According to DFT (LDA), SnPt4Se10 [No. 164] has an average DOS within approximately ±0.4 eV of the Fermi level of 0.243 states/eV per atom.
At the optB88-vdW level, CaPdRhGe2 [No. 119] shows an average DOS within approximately ±0.4 eV of the Fermi level of 0.549 states/eV per atom.
According to DFT-HSE06, substitutional lithium on the silicon site in AlB2-type YSi2 (dopant: Li, 2.78%) has an average DOS within approximately ±0.4 eV of the Fermi level of 0.467 states/eV per atom.
According to DFT-HSE06, substitutional phosphorus on the carbon site (next to 6 Zr) in YZr3C2S2 [No. 156] (1/8 substitution) has an average DOS within approximately ±0.4 eV of the Fermi level of 0.252 states/eV per atom.
According to DFT-PBEsol, substitutional arsenic on the phosphorus site in BaSrPd2P2 [No. 164] (1/8 substitution) has an average DOS within approximately ±0.4 eV of the Fermi level of 0.572 states/eV per atom.
According to DFT-PBEsol, FeNi2 [No. 164] has an average DOS within approximately ±0.4 eV of the Fermi level of 1.108 states/eV per atom, a spin polarization near the Fermi level of -39.20 % and a largest local magnetic moment (spin contribution) of 2.481 μB.
According to vdW-DF3-opt1, substitutional gallium on the boron site in AlB2-type YB2 (1/16 substitution) has an average DOS within approximately ±0.4 eV of the Fermi level of 0.345 states/eV per atom.
According to DFT-PBEsol, substitutional lead on the titanium site (next to 4 Nb and 8 Si) in Ti2NbVSi4 [No. 47] (dopant: Pb, 12.5%) has an average DOS within approximately ±0.4 eV of the Fermi level of 0.565 states/eV per atom.
According to DFT-PBEsol, a neutral arsenic vacancy defect in Zr2Cu2Si2AsP [No. 99] (32 atoms per supercell) has an average DOS within approximately ±0.4 eV of the Fermi level of 0.234 states/eV per atom.
According to r2SCAN+SOC, a neutral zirconium vacancy defect in ScZrPd4Ga2 [No. 187] (32 atoms per supercell) has an average DOS within approximately ±0.4 eV of the Fermi level of 0.539 states/eV per atom.
According to DFT-PBEsol, Pd2CuAl3 [No. 164] has an average DOS within approximately ±0.4 eV of the Fermi level of 0.236 states/eV per atom.
According to N12, Cu2ZrTe3 [No. 12] has an average DOS within approximately ±0.4 eV of the Fermi level of 0.122 states/eV per atom.
According to r2SCAN+SOC, a neutral ruthenium-on-niobium antisite in Y3NbRu4 [No. 123] (32 atoms per supercell) has an average DOS within approximately ±0.4 eV of the Fermi level of 0.636 states/eV per atom.
According to vdW-DF-cx, a neutral Mg vacancy (site 5 of 5) in Mg15Sb [P-6m2] (48-atom cell) has an average DOS within approximately ±0.4 eV of the Fermi level of 0.409 states/eV per atom.
At the OFR2 level, a neutral Ti-on-W antisite in Zr3TiWSi3 [P-6c2] (32-atom cell) shows an average DOS within approximately ±0.4 eV of the Fermi level of 0.576 states/eV per atom.
According to r2SCAN+SOC, Sr3Rh8B6 [Fmmm] has an average DOS within approximately ±0.4 eV of the Fermi level of 0.262 states/eV per atom.
At the TM level, WReSSe3 [No. 31] shows an average DOS within approximately ±0.4 eV of the Fermi level of 0.463 states/eV per atom.
At the TASK level, β-WB shows an average DOS within approximately ±0.4 eV of the Fermi level of 0.341 states/eV per atom.
At the r2SCAN+SOC level, substitutional lithium on the zinc site in Ir3CuZn4 [No. 139] (dopant: Li, 25%) shows an average DOS within approximately ±0.4 eV of the Fermi level of 0.549 states/eV per atom.
At the DFT-PBEsol level, WMoSiGe3 [No. 8] shows an average DOS within approximately ±0.4 eV of the Fermi level of 0.222 states/eV per atom.
At the mBEEF level, a neutral tellurium vacancy defect (site 1 of 2) in La8SbP3Te4 [No. 166] (32 atoms per supercell) shows an average DOS within approximately ±0.4 eV of the Fermi level of 0.499 states/eV per atom.
At the HISS level, a neutral iridium-on-copper antisite in Ir7Cu [No. 225] (32 atoms per supercell) shows an average DOS within approximately ±0.4 eV of the Fermi level of 0.569 states/eV per atom.
At the HSEsol level, a neutral vanadium vacancy defect in ScV2B6 [No. 191] (27 atoms per supercell) shows an average DOS within approximately ±0.4 eV of the Fermi level of 0.174 states/eV per atom.
At the DFT-HSE06 level, substitutional tin on the indium site in Hf2CrIn [No. 123] (1/8 substitution) shows an average DOS within approximately ±0.4 eV of the Fermi level of 0.397 states/eV per atom.
At the DFT-r2SCAN level, In5Al2N3As4 [No. 160] shows an average DOS within approximately ±0.4 eV of the Fermi level of 0.075 states/eV per atom.
According to DFT-HSE06, a neutral zirconium-on-gallium antisite in Zr4IrGa [No. 124] (24 atoms per supercell) has an average DOS within approximately ±0.4 eV of the Fermi level of 0.876 states/eV per atom.
According to DFT (LDA), ZrIBr2 [No. 63] has an average DOS within approximately ±0.4 eV of the Fermi level of 0.709 states/eV per atom.
According to DFT-r2SCAN, a neutral Ni vacancy (10-fold site) in LaNi6Cu6 [C2/m] (26-atom cell) has an average DOS within approximately ±0.4 eV of the Fermi level of 0.770 states/eV per atom.
According to DFT-HSE06, a neutral native strontium interstitial in SrIr2Zn [No. 166] (32 atoms per supercell) has an average DOS within approximately ±0.4 eV of the Fermi level of 0.398 states/eV per atom.
At the HISS level, Lu substituting for Gd in GdCd2 [P6/mmm] (25% Lu) shows an average DOS within approximately ±0.4 eV of the Fermi level of 0.474 states/eV per atom, a spin polarization near the Fermi level of 16.71 %, a net μ_spin per cell of 23.36 μB and a largest local magnetic moment (spin contribution) of 7.457 μB.
At the r2SCAN+rVV10 level, Sn7C [P-43m] shows an average DOS within approximately ±0.4 eV of the Fermi level of 0.325 states/eV per atom.
At the r2SCAN+D3(BJ)-ATM+SOC level, substitutional strontium on the potassium site (8-fold site) in K3ZnF6 [No. 87] (1/9 substitution) shows an average DOS within approximately ±0.4 eV of the Fermi level of 0.508 states/eV per atom.